Calculated properties

According to transition-state theory on HSE06-D3(BJ)//r2SCAN+rVV10 (no better than guessing on published processes), the initial uptake of B2H6 with no inhibitor on bare Si(100), with buckled dimers (p(2×2)) versus methylated amorphous SiO2 (a model of SiOCH), with 2.8 Si-CH3 and 1.4 OH per nm² (precursor at 10 Pa) (remark: r2SCAN+rVV10 missed its lab check on sticking probabilities; first steps on ideal surfaces, not a film's selectivity; one patch of a glass that a learned potential made; the limits are for a further step that takes 1 s or no time; the slab may have a lower form; this approach missed its lab check on selectivity; uptake on bare Si may be too low) has a lower bound on log10 of the uptake rate on bare silicon relative to SiOCH at 400 °C of 6.9, a lower bound on log10 of the uptake rate on bare silicon relative to SiOCH at 500 °C of 4.3, a lower bound on log10 of the uptake rate on bare silicon relative to SiOCH at 600 °C of 2.3, a log10 uptake rate ratio (bare Si/SiOCH, 400 °C, upper bound) of 8.3, a log10 uptake rate ratio (bare Si/SiOCH, 500 °C, upper bound) of 7.1 and a log10 uptake rate ratio (bare Si/SiOCH, 600 °C, upper bound) of 6.3.